DFT results

HfZrO4 (space group Pc), C on O's site next to Mg on Hf's site, polar orthorhombic phase, Hf and Zr in alternate (001) planes, charge -2, at a 3-fold site of O, C1 symmetry, atom: the defect's C, with 1 O, 2 Zr, 1 Hf and 1 Mg as neighbours
functional: DFT-r2SCAN
Einstein wavenumber ν̃_E in the stiffest direction with the remaining atoms held fixed: 729 1/cm
second-highest vibrational wavenumber from the single-atom partial Hessian (all other atoms frozen): 633 1/cm
lowest principal Einstein frequency of the atom with the rest of the lattice held fixed: 504 1/cm

HfB2 (space group P6/mmm, hexagonal), Re solute, chemical-potential range limited by precipitation of the pure elements or by vacancies forming spontaneously, without other compounds as competing phases
functional: PBEsol on r2SCAN geometries
remark: the same calculation in r2SCAN missed its lab check; may not be converged with the cell's size; this route is in doubt
activation energy for Hf-vacancy-mediated diffusion at equilibrium under Hf-rich conditions, referenced to the most stable site: 10.63 eV
equilibrium activation energy for diffusion by the Hf vacancy mechanism, relative to its most stable site (B-rich limit): 7.40 eV

β-Ga2O3, zirconium on the gallium site adjacent to iron on the gallium site (Zr_Ga–Fe_Ga), charge +1, spin 5/2, on the Ga site with 6 O at a mean 2.00 Å and the Ga site with 6 O at a mean 2.00 Å, about C1 symmetry, nucleus: Zr with 6 O at 2.01 to 2.17 Å, part of the defect, 3.13 Å from the atom with the most spin
functional: PBEsol on HSE06 geometries
integrated spin magnetization in the atom's Voronoi volume: 0.007 electrons

bare Au(111), Cl atom (in Cl3Ti; bonded to Ti; one of 3 alike) of the adsorbed product of the step TiCl4 → TiCl3* + Cl*, coverage 0.86 per nm²
functional: RPBE ΔSCF on r2SCAN+rVV10 geometries
remark: not checked against measurements; the real surface's full reconstruction is left out; the product may have lower forms
Cl 2p3/2 BE shift (after adding the work function of the surface without adsorbates, reference: Cl attached to Ti in TiCl4 vapor): -2.70 eV

gas-phase dissociative electron attachment e⁻ + ScCl2(OSiMe3) → ScCl2⁻ + OSiMe3
functional: B2GP-PLYP-D3(BJ)//ωB97X-D3(BJ)
remark: not checked against measurements
thermochemical reaction threshold ΔE(0 K): 4.48 eV

BN (space group F-43m, cubic), interstitial palladium atom (Pd_i)
functional: DFT-r2SCAN
closest palladium–nitrogen distance, charge state +3: 1.89 Å
closest palladium–boron distance, charge state +2: 1.88 Å
closest palladium–boron distance, charge state 0: 1.86 Å
closest palladium–boron distance, charge state -2: 1.76 Å

F on O's site in amorphous Ga-Zn oxide (Ga:Zn = 2:1), at an O site originally bonded to Ga at 1.89 Å, Ga at 1.93 Å, Ga at 1.96 Å
functional: HSE06 (relaxed in HSE06)
remark: a learned potential made the glass; not checked against measurements; one site in one model; includes a lasting rearrangement of the glass
Fermi level, counted upwards from the conduction band minimum, at which the ion takes two electrons and parts into a neutral O vacancy and a distant ion (charge +1): 0.47 eV

low-cristobalite SiO2(101) (single-silanol coverage: 4.9 nm⁻²), band of the antisymmetric C-H stretch of CH3 bonded to N (the higher in wavenumber of 2 such; 5 modes per cell) at the reacting site after the step Mg-O-H* + Hf(NMe2)4 → Mg-O-Hf(NMe2)3* + HNMe2 (earlier: MgCp2 binds at O-H and loses Cp as CpH, then H2O replaces the grafted group's Cp with OH, releasing CpH), computational cell 1.6 nm² in area
functional: r2SCAN+rVV10
remark: such values missed their lab check in r2SCAN+rVV10; the product may have lower forms
harmonic frequency ω of the band's lowest-frequency mode: 3050 1/cm
harmonic vibrational frequency of the band's highest mode: 3083 1/cm

ZnMgO2 (space group Pmc2_1, orthorhombic), interstitial copper atom (Cu_i), atomically ordered alloy
functional: r2SCAN with HSE06 band edges
remark: a lower state may be missing; an unsure finite-size correction
zero-phonon transition energy for electron capture by the q = +2 defect: 2.99 eV
lattice relaxation energy for electron capture by the +2 charge state: 1.50 eV
emission linewidth at 300 K for electron capture by the +2 charge state: 0.73 eV

aqueous cleavage of the Ti-N bond of Ti(NH2)3-NHTi(NH2)3 (a cluster model of a nitrogen-rich nitride of Ti) by HO2⁻ (keeping its O-O bond), explicit solvation by 3 further H2O, 1 mol dm⁻³ etchant, mechanism in which the metal first coordinates the new ligand
functional: B3LYP-D4/C-PCM
remark: this method missed its lab check; the metal has fewer neighbors than in many solids, so may react far more easily than its film; the metal may hold too few waters; ωB97M-V's barriers on metals are below measured ones; forms with a further bridge, which can be much lower, were left out
ΔG(lower → upper point) at T = 25 °C using the barrier-determining pair from ωB97M-V: 38.5 kJ mol⁻¹

MoN (space group Pnma), interstitial Br, most stable site, Br taken from HBr with release of H2
functional: r2SCAN+rVV10 on rescaled r2SCAN geometries
remark: not checked against measurements; the defect's cell may have distorted, which slightly raises its energy; the small cell strains the interstitial, raising its energy
solution energy without ZPE correction: 8.41 eV
ZPE-corrected solution energy (ZPE from r2SCAN): 8.44 eV

amorphous Ga-Zn-O with Ga:Zn = 1:2, O atom (bonded to 1 Ga and 3 Zn at 1.85 to 2.23 Å), sample 4, generated by quenching, no defect introduced
functional: HSE06 on r2SCAN geometries
remark: such values missed their lab check; a learned potential made the glass
¹⁷O quadrupolar coupling constant C_Q: -2.09 MHz

TaN (space group P-62m, hexagonal), interstitial ruthenium atom (Ru_i)
functional: PBEsol on r2SCAN geometries
remark: not checked against measurements; may not be converged with the cell's size
solution energy of Ru relative to bulk Ru: 7.90 eV

Rh (space group Fm-3m), Ti-Ti pair (Ti on Rh's site), 108-site supercell, 4.67 Å apart, on lattice sites 4.66 Å apart, sharing 2 host neighbours
functional: DFT-r2SCAN
change in relaxation volume upon pair formation: -0.2 Å^3
largest shift in position of any host atom: 0.03 Å
Bader charge on Ti: 1.53 e
nearest Ti–Rh separation: 2.67 Å
off-centre shift of titanium relative to its lattice site: 0.01 Å

β-Si3N4(0001) with respective NH2 and NH surface densities of 6.0 and 6.0 nm⁻², reaction N-H* + SiH3Me → N-SiH2Me* + H2 (first ligand exchange), simulation box cross-sectional area: 1.50 nm2
functional: RPBE//r2SCAN+rVV10
remark: not checked against measurements
reactant adsorption energy (negative if bound): 0.13 eV
reaction energy from separated reactants to separated products: -0.19 eV
ΔE (separated reactants → adsorbed products, before desorption): -0.17 eV
desorption energy of the gas-phase product: -0.02 eV

rhombohedral TiBaO3 (space group R3m, rhombohedral), interstitial silicon atom (Si_i), dopant-favourable growth limit, μ_Si − μ_Si(elemental) = -0.38 eV
functional: r2SCAN with HSE06 band edges
remark: a lower state may be missing; not checked against measurements
energy of formation for net charge +4 with the electron chemical potential at the VBM: -7.80 eV
energy of formation for net charge +2 with the electron chemical potential at the VBM: -2.15 eV
defect formation energy with E_F halfway between the VBM and CBM: 0.12 eV

diamond cubic Si (space group Fd-3m), Au on Si's site next to interstitial Na, charge +1, spin 1/2, about Cs symmetry
functional: PBEsol on HSE06 geometries
remark: the ground state is unsure
net unpaired spin on all gold atoms combined: 0.12 electrons
net unpaired spin on all sodium atoms combined: 0.01 electrons
net unpaired spin on all silicon atoms combined: 0.87 electrons

amorphous In-Zn-O with In:Zn = 1:3, Zn atom (neighbours O at 1.90, 2.01 and 2.05 Å; H at 1.62 Å; nearest metal Zn at 2.97 Å; 1.62 Å from the defect) at an O vacancy holding one H (charge -1; as H on metal; the missing O was bonded to 2 In and 1 Zn; nearest metals Zn at 1.9 Å, In at 2.1 Å, In at 2.2 Å, Zn at 2.6 Å and Zn at 2.9 Å)
functional: r2SCAN ΔSCF
remark: not checked against measurements; a learned potential made the glass; it may ionize in a larger cell; metals trap two of the electrons, and in HSE06 such forms are almost never as stable as charge +1; without the cell's charged background, about 0.2 eV higher per unit of positive charge
E_B(Zn 2p) − ⟨E_B(Zn 2p, defect-free film)⟩: -0.06 eV

clean (2×2)-reconstructed GaAs(111)A surface, reaction Sb(CH3)3(g) → Sb(CH3)2* + CH3* (dissociative adsorption; Sb(CH3)2 goes to the Ga atom and CH3 to the As atom) at two bonded surface atoms (bare Ga and bare As), slab model with a 1.66 nm² lateral cell
functional: r2SCAN+rVV10
Sb-Ga bond length of the newly formed bond in the product: 2.64 Å
C-As bond length of the newly formed bond in the product: 1.98 Å

gas-phase reaction PtH3F3 + H2 → PtH4F2 + HF
functional: ωB97X-D3(BJ)
remark: a species has a lower, rearranged form
length of the reacting Pt–F bond in the first reactant: 1.92 Å
first-reactant Mayer bond order for the Pt–F bond that undergoes reaction: 0.74
Hirshfeld charge of Pt in the first reactant: 0.66 e

amorphous multicomponent oxide with In, Ga and Zn cations in a mole ratio of 3:2:1, Ga atom (bonded to 5 O at 1.91 to 1.98 Å), sample 3, generated by quenching, no defect introduced
functional: HSE06 on r2SCAN geometries
remark: such values missed their lab check; a learned potential made the glass
⁷¹Ga quadrupolar coupling constant C_Q: 25.5 MHz

aqueous conversion of [CuI2(H2O)]⁻ (distorted trigonal planar, singlet) to [CuI2]⁻ (linear, singlet), liquid water as the balancing species
functional: PBE0-D3(BJ)/SMD//B3LYP-D4 with no outer waters
remark: not checked against measurements
standard ΔG at 25 °C: -11.9 kJ mol⁻¹

unsupported 5-cation-layer (101) slab cleaved from ferroelectric o-HfO2 (Pca21), polar axis: c, adsorbates: none
functional: r2SCAN+rVV10
remark: not checked against measurements; it may have no barrier to the lower form; only metastable
vacuum level (VL) offset of the +P face with respect to the −P face: -1.63 eV

the reaction AlClF* → AlCl* + F* on Al-terminated NiAl(100)
functional: rev-vdW-DF2
Al-F separation at the saddle point for the dissociating bond: 2.91 Å
absolute value of the transition-state imaginary frequency, frozen slab: 68 1/cm
net Bader charge of the adsorbate at the transition state: -1.20 e
ZPE correction to the forward barrier: -0.01 eV

bare W(110) following bromine adsorption, 14.2 × 10¹⁴ cm⁻² Br added, reaction 1/2 Br2(g) → Br(surface), periodic surface cell, 0.85 nm² in area
functional: RPBE//r2SCAN+rVV10
remark: r2SCAN+rVV10 missed its lab check; a rebuilt layer, which a real surface needn't reach
coverage-averaged reaction energy, 0 → this coverage: -0.96 eV
mean energy change of the reaction on going from 10.6 nm⁻² to this coverage: 0.11 eV

bare Ir(111) substrate, ordered monolayer of the alkyne C6H10 (R-C≡CH → RCC* + ½ H2, R = butyl)
functional: BEEF-vdW on rev-vdW-DF2 geometries
remark: not checked against measurements; a thicker slab probably binds a little more strongly; a small difference, which magnifies errors
incremental reaction energy per added molecule (3.93 → 4.49 nm⁻², negative if exothermic): -0.4 eV
incremental reaction energy per added molecule (4.49 → 5.24 nm⁻², negative if exothermic): -0.8 eV

amorphous In-Ga-Zn oxide (In:Ga:Zn = 1:2:1), Ga atom (with a share of the trapped electrons; neighbours O at 1.91, 1.92 and 1.93 Å; nearest metal Ga at 2.57 Å; 1.44 Å from the defect) at an O vacancy (charge 0; the missing O was bonded to 1 In and 2 Ga; nearest metals Ga at 1.4 Å, Ga at 1.5 Å, In at 3.3 Å, In at 3.4 Å and Ga at 3.5 Å)
functional: DFT-r2SCAN
remark: not checked against measurements; a learned potential made the glass; includes a lasting rearrangement of the glass; with the core hole its sign may differ
ΔE_B(Ga 1s, initial state) with respect to the pristine-film Ga average: 0.18 eV
initial-state ΔBE(Ga 1s) vs. the same atom without the defect: 0.25 eV

amorphous Ga-Zn oxide (Ga:Zn = 1:5), O atom (neighbours Zn at 1.92 Å (which has 4 O), Zn at 1.94 Å (4 O), Zn at 1.99 Å (4 O), Zn at 2.03 Å (4 O)), defect-free, quenched sample 6, 1 eV broadening, energy scale calibrated to ZnO's measured peak
functional: LAK with a full core hole on r2SCAN geometries
remark: such values missed their lab check; a learned potential made the glass
photon energy at which the O K-edge absorption cross section first reaches 0.25 Mb: 532.36 eV
center of gravity of the O K-edge absorption from 528 to 548 eV: 538.36 eV
E_peak (O K-edge XAS, peak 1 of 3): 534.9 eV
energy of the 2nd of 3 peaks in the O K-edge XANES: 536.9 eV
energy position of peak 3 of 3 in the O K-edge absorption spectrum: 542.4 eV

scission of the Sn-O linkage in Sn(CH3)(OH)2-OSn(OH)2CH3, a cluster model for a tin-oxo photoresist, by the H2PO4⁻ anion in water, explicit solvation by 3 further H2O, 1 mol dm⁻³ etchant, mechanism in which the metal first coordinates the new ligand
functional: PBE0-D3(BJ)/SMD//B3LYP-D4
remark: this method missed its lab check; includes the metal's uptake of water; the metal may hold too few waters; forms with a further bridge, which can be much lower, were left out
Gibbs free energy of the first transition state (Sn-O bond formation) relative to the separated reactants at 25 °C: -2.9 kJ mol⁻¹
ΔG(IM2) relative to isolated reactants (bond unbroken, new metal-bound group other than H₂O, T = 25 °C): -32.9 kJ mol⁻¹
product-complex free energy at 25 °C, referenced to the free reactants: -19.7 kJ mol⁻¹

elementary step CH3CCHNCH3* → CH3NCHCCH2* + H* on the Al/Cu-terminated θ-CuAl2(101) surface
functional: r2SCAN+rVV10//rev-vdW-DF2
remark: the same calculation in rev-vdW-DF2 missed its lab check; the surface itself rearranges
energy barrier for the surface reaction from the adsorbed initial state: 1.33 eV

P out-diffusion at the Si-terminated tetragonal MoSi2(112) surface, 1.2 × 10¹⁴ P atoms/cm², migration from the most favorable site 2.15–4.3 Å deep to the most favorable one no deeper than 2.15 Å
functional: r2SCAN+rVV10 on rescaled rev-vdW-DF2 geometries
remark: not checked against measurements; metastable, as a structure with a displaced host atom lies over 1 eV lower; the saddle leads to a state with a displaced host atom; not the effective barrier, as the route passes a lower minimum that would trap the atom
transition-state energy relative to the initial state, excluding zero-point energy: 0.17 eV

Pt monomer at an A step (square microfacet) on Ag(111)
functional: transition-state theory on PBEsol with r2SCAN+rVV10's prefactor
remark: the same calculation in r2SCAN+rVV10 missed its lab check on barriers; the adatom is metastable, as it's lower once it enters or rearranges the surface; the prefactor is assumed, and may be tenfold off
exchange-mediated step-descent rate per path, 25 °C: 2e+10 s⁻¹
exchange-mediated step-descent rate per path, 100 °C: 4.7e+10 s⁻¹